Simulation summary

## potassium platinum arsenide (K₂PtAs₂) (Cmcm, No. 63), temperature: 300
Boltzmann equation in PET-OMAD, on a structure that the potential relaxed and DFT didn't results
mean LTC at 300 K (phonon Boltzmann equation, machine-learned force field): 0.64 W/m-K
largest eigenvalue of the κ_l tensor at 300 K (MLIP + BTE): 0.89 W/m-K
smallest eigenvalue of κ_lat (ML potential, phonon BTE, T = 300 K): 0.52 W/m-K
MLIP-based Boltzmann-transport lattice thermal conductivity anisotropy (highest/lowest direction) at 300 K: 1.71
isotropic average of κ_l at 300 K in the absence of isotopic disorder (MLFF-based Boltzmann transport calculation): 0.64 W/m-K
average phonon linewidth-to-frequency ratio at 300 K from the Boltzmann transport equation with a machine-learned interatomic potential: 5.7 %